- Al$_2$PBi (R3m): PBE+D3 (remark: doubtful: it includes the strain energy of another functional's geometry) ΔH$_f$ -0.16 eV per atom
- Zn₂Pb₂SeSTe₂ (P3m1, No. 156): revPBE conduction-band effective mass 0.34 m₀
- ordered Hf$_{0.2}$Ti$_{0.8}$Se$_2$ (P$\bar{3}$m1), -1.2% biaxial strain in the (0001) plane: DFT-PBE calculated energy band gap 0.00 eV
- Cu (Fm-3m), at 3 GPa: DFT-PBEsol DOS within ~0.2 eV of E$_F$ 0.293 states/eV per atom, ⟨v$_F$⟩ 11.03 10⁵ m/s, temperature of fusion (T$_{fus}$) 1530 K [observed: Cu (fcc, Fm-3m) at ambient pressure: melting point = 1084.5 °C (polycrystal, tough-pitch copper, 99.95% Cu)]